According to DFT-HSE06, AuLa2 in Fm-3m has a theoretical band gap of 0.0 eV.
According to rev-vdW-DF2, antiperovskite TlY3C has a theoretical band gap of 0.0 eV.